Calculated properties

formula & space group & system & theory & remark & result \\
\hline
extra La atom in amorphous SiOₓ with x = 1.75 & - & charge state q = +3, electron chemical potential at midgap, average over the cells' most stable sites & r2SCAN+rVV10 on r2SCAN geometries & not checked against measurements; the glass is a bond-switching model & heat of solution relative to bulk La 1.72 eV; solution energy referenced to the isolated La atom -2.50 eV \\
Si(NH$_2$)$_3$-NH$_2$ + H$_3$O⁺ acid hydrolysis reaction in water (Si–N cleavage, silicon nitride cluster model) & - & with 6 extra explicit water molecules and 1 M etchant, via an associative route & r2SCAN-D4/SMD//B3LYP-D4 & this method missed its lab check & Gibbs free energy change from the separated reactants to the product complex at 25 °C -157.7 kJ mol⁻¹ \\
Mo(CO)6 adsorbed on Mo/Si-terminated tetragonal MoSi2(110) & - & - & detailed balance with unit sticking on r2SCAN+rVV10//rev-vdW-DF2 & the same calculation in rev-vdW-DF2 missed its lab check on binding energies & log10 k$_{des}$ (s⁻¹) at 200 °C 4.7; log10 k$_{des}$ (s⁻¹) at 300 °C 6.9; log10 k$_{des}$ (s⁻¹) at 400 °C 8.5 \\
amorphous SiOCN with 11 at.% H (Si$_{40}$O$_{40}$N$_{18}$C$_{10}$H$_{14}$ model) & - & reaction Si-O + H2S → Si-SH + H-O of one molecule with one Si-O bond, at one 1.68 Å bond picked for a low product, with the attacked Si bonded to 2 O, 1 N and 1 C, and the leaving O to 2 Si at an angle of 153° to the bond, in the product & r2SCAN+rVV10 & the glass is a bond-switching model & internuclear distance r between the attacked silicon and the leaving oxygen 2.88 Å; separation between the Si under attack and the incoming molecule's S 2.13 Å; distance d(S–H) between the molecule's S and the H being transferred 3.04 Å; distance of the transferred hydrogen atom from the leaving oxygen atom 0.97 Å \\
fully dehydroxylated α-quartz SiO$_2$(0001) face with surface siloxane bridges & - & Cl atom (bonded to Al; one of 3 alike) of intact adsorbed AlCl3, coverage 0.70 × 10¹⁴ cm⁻² & r2SCAN ΔSCF on r2SCAN+rVV10 geometries & not checked against measurements & Cl 2p3/2 binding energy minus that of Cl bonded to Al in gaseous AlCl$_3$ -1.93 eV; Cl 2p3/2 CLS in the initial-state approximation, relative to Cl bonded to Al in isolated AlCl$_3$ molecules -1.16 eV; core-hole screening part of the Cl 2p3/2 CLS relative to Cl bonded to Al in an isolated AlCl$_3$ molecule -0.77 eV \\
bare Rh(111) slab & - & surface Rh atom (bonded to 9 Rh, and to Cl of the adsorbate; level with the adsorbate-free surface's top heavy atom; one of 4 alike) beside intact adsorbed WOCl4, coverage 1.01 × 10¹⁴ cm⁻² & RPBE ΔSCF on r2SCAN+rVV10 geometries & its lab check passed, but had no case like this; partly dissociated, with a bond stretched by over 18%; at best metastable, as a reacted form is lower & binding energy of the Rh 3d5/2 photoemission line (zero at the Fermi level, calibrated using one measured line) 306.84 eV; Rh 3d5/2 BE shift from the substrate signal -0.38 eV \\
reaction 1/2 [Al(N(CH3)2)3]2(g) + NiCp(NO)(g) → NiAl(s) + CpH(g) + 3 CH3NCH2(g) + 1/2 N2(g) + H2O(g) & - & - & RPBE//rev-vdW-DF2 & this method missed its lab check, putting depositions too far uphill & electronic energy change of the reaction, ΔE 0.36 eV; Gibbs free energy of reaction at 200 °C and 1 bar partial pressure of each gas -3.16 eV; Gibbs free energy of reaction at 300 °C and 1 bar partial pressure of each gas -3.82 eV; Gibbs free energy of reaction at 400 °C and 1 bar partial pressure of each gas -4.48 eV \\
rhombohedral YOF & R-3m & Cd on Y's site & G₀W₀@r2SCAN + r2SCAN relaxation energies & a charge may not be stable; an unsure finite-size correction; the carriers may be the host's own; the host's gap may be too narrow; not converged with the cell's size; not checked against measurements & (-3/-4) CTL above the VBM 7.41 eV \\
(110)-oriented germanium in which every top surface atom carries one H atom & - & etch step (*Ge)(*GeH)2Ge(NH2) + HF(g) → (*Ge)(*GeH)GeF(NH2) + *GeH2 (HF breaking the Ge-Ge chain bond), 1.36 nm² surface cell & transition-state theory on rev-vdW-DF2//r2SCAN+rVV10 & r2SCAN+rVV10 missed its lab check on barriers & common logarithm of the rate in s⁻¹ per empty site for crossing the barrier from the gas at 1 Torr and 25 °C -22.8; common logarithm of the rate in s⁻¹ per empty site for crossing the barrier from the gas at 1 Torr and 250 °C -11.9; common logarithm of the rate in s⁻¹ per empty site for crossing the barrier from the gas at 1 Torr and 600 °C -6.0; log10 of the rate constant in s⁻¹ for reaction from the adsorbed state at 25 °C -22.1; log10 of the rate constant in s⁻¹ for reaction from the adsorbed state at 250 °C -7.2; log10 of the rate constant in s⁻¹ for reaction from the adsorbed state at 600 °C 0.8 \\
CdTe & F$\bar{4}$3m & Ag_i at the Cd core of the interstitial Frank partial dislocation, b = 1/3⟨111⟩, line direction ⟨110⟩, stacking fault on (111), lowest-energy core structure found, one defect per 18.5 Å of dislocation line & r²SCAN & this method missed its lab check in Si; includes the potential of a charged line, which depends on the cell & binding energy to the dislocation in charge state +1 (positive = attractive) 0.69 eV \\
NbC & Fm-3m & Cl migration by the interstitial mechanism, at rest Cl takes a site of C and pushes that atom out, at the highest saddle for diffusion in three dimensions, Cl next to 4 C and 3 Nb & r²SCAN & rough, from a coarse k-mesh & relaxation volume 22.7 Å³ \\
amorphous In-Ga-Zn-O (In:Ga:Zn = 2:1:3) & - & O atom (bonded to 2 Ga and 2 Zn; 3.06 Å from the defect) at interstitial H (charge -1; as H on metal; nearest metals Ga at 1.6 Å, In at 1.9 Å, Zn at 2.7 Å, Zn at 3.0 Å and Ga at 3.2 Å) & r²SCAN & such values missed their lab check; a learned potential made the glass; usually not the lowest form at this charge & ¹⁷O C_Q -2.70 MHz; quadrupolar asymmetry 0.84 \\
otherwise clean (110)-oriented GaAs surface & - & reaction H* + H* → H2(g) (recombinative desorption) at two bonded surface atoms (Ga-H and Bi-H), 1.35 nm² surface cell & HSE06-D3(BJ)//r2SCAN+rVV10 & not checked against measurements & energy of reaction to the separated products -0.42 eV; E$_{rxn}$, adsorbed final state, no desorption -0.54 eV; product desorption energy 0.11 eV \\
single Zn atom adsorbed at an A-type, square-microfaceted step of Hf(0001) & - & - & transition-state theory on RPBE with PBEsol's prefactor & the same calculation in r2SCAN+rVV10 missed its lab check on barriers; the slab's magnetism may be an artefact; only a scale, as the barrier is under 3 kT & intralayer hop rate per path on the terrace, 250 °C 1.2e+11 s⁻¹; intralayer hop rate per path on the terrace, 400 °C 2.2e+11 s⁻¹ \\
1.5% biaxially compressed SiO$_2$/Si(001) & - & O atom (bonded to 2 Si at 1.59 Å with an angle of 164°; 5.7 Å from the defect's centre; 5.9 Å into the amorphous SiO2 from the other interface) at interstitial H (charge +1; 4.8 Å into the amorphous SiO2 from the interface) in a stack & HSE06 & one small model of the interface & ground-state intrinsic atomic orbital (IAO) charge on the oxygen atom -0.93 e \\
aqueous-phase scission of the silicon–oxygen bond in SiF$_3$-OSiH$_3$ (a molecular model for SiO$_2$) by the OH⁻ ion & - & no further explicit waters, etchant at 1 mol/L, associative path & ωB97M-V/C-PCM//B3LYP-D4 & this method missed its lab check; with so few waters the barrier may be far off & activation free energy at 25 °C (largest rise from the reactants or any earlier minimum) 94.2 kJ mol⁻¹; log10(k$_{Eyring}$/s⁻¹) per bond at 25 °C with 1 mol/L etchant -3.7 \\
interstitial Ge in amorphous Ti$_{35}$Al$_{15}$N$_{50}$ & - & geometry-optimized from the largest cavities, site average & r²SCAN & a learned potential made the glass & electrons lost by Ge at its resting site (Bader analysis) -0.91 e; atoms-in-molecules (AIM) volume of Ge at its stable site 23.2 Å³; local moment on the Ge atom at its resting site 0 μB; relaxed NN distance around Ge 2.04 Å \\
amorphous In-Ga-Zn-O (In:Ga:Zn = 1:4:1) & - & Zn atom (bonded to 5 O at 1.99 to 2.29 Å), quenched, defect-free, sample ID 6 & r²SCAN & such values missed their lab check; a learned potential made the glass & ⁶⁷Zn quadrupole coupling constant (C_Q) 15.4 MHz; quadrupolar asymmetry 0.62 \\
amorphous In-Ga-Zn-O (In:Ga:Zn = 2:3:1) & - & In atom (with a share of the trapped electrons; neighbours O at 2.11, 2.17 and 2.20 Å; nearest metal In at 2.98 Å; 2.42 Å from the defect) at interstitial H (charge -1; as a hydroxyl; nearest metals Zn at 2.2 Å, In at 2.4 Å, In at 2.6 Å, In at 2.8 Å and Ga at 3.3 Å) & HSE06 ΔSCF on r2SCAN geometries & not checked against measurements; a learned potential made the glass; metals trap two of the electrons, and in HSE06 such forms are almost never as stable as charge +1; without the cell's charged background, about 0.2 eV higher per unit of positive charge & In 3d BE shift vs. mean In BE of the defect-free film -0.28 eV \\
the aqueous cleavage of the Ge-O bond of Ge(SiH3)3-OH (a cluster model of SiGe) by HF with H3O⁺ & - & 3 further explicit waters, etchant at 1 mol/L, its parts already together, associative path & ωB97M-V/SMD//B3LYP-D4 & this method missed its lab check; no saddle was found, so a constrained structure stands in for it & electronic energy change from the isolated reactants to the first TS (germanium–fluorine bond formation and hydrogen transfer) -37.1 kJ mol⁻¹ \\
GaAs & - & Be$_{\mathrm{Ga}}$–Li$_{\mathrm{i}}$ pair, charge 0, C3v symmetry, atom: the defect's Be, with 4 As and 1 Li as neighbours & r²SCAN & may depend on the cell's size and k-points & Einstein frequency along the stiffest axis (all other atoms fixed) 546 cm⁻¹; single-atom vibrational frequency along the axis of intermediate stiffness with all other atoms frozen 394 cm⁻¹; Einstein wavenumber along the softest principal axis (all other atoms fixed) 394 cm⁻¹ \\
SiF adsorbed on (112)-oriented, Si-terminated tetragonal WSi$_2$ after prior adsorption of 4.8 Cl atoms/nm² & - & surface cell area 1.24 nm² & rev-vdW-DF2 & this method missed its lab check on clean surfaces & reaction energy to form it from the gases HF, SiH$_4$ and H$_2$ -1.42 eV \\
InGaZnO$_4$ & P2/m & Al$_{\mathrm{Ga}}$–O$_{\mathrm{i}}$ pair, ordered-cation model, N↑ − N↓ equivalent to 1 μB at q = -1 and 0 μB at q = -2, q = -2 not in its lowest-energy configuration but a metastable one & r²SCAN & one charge is never the lowest (negative U); the pair isn't bound at some charges; such values missed their lab check & Franck–Condon shift d$_{FC}$ in charge state -1, from the geometry of charge state -2 0.95 eV; Franck–Condon shift d$_{FC}$ in charge state -2, from the geometry of charge state -1 1.56 eV \\
gas-phase dissociative ionization e⁻ + Te(NHMe)(NEtMe) → Te(NEtMe)⁺ + NHMe + 2 e⁻ & - & - & r2SCAN-D4//ωB97X-D3(BJ) & not checked against measurements; a ground state's spin is unsure & thermochemical threshold E$_{th}$(0 K) 9.04 eV \\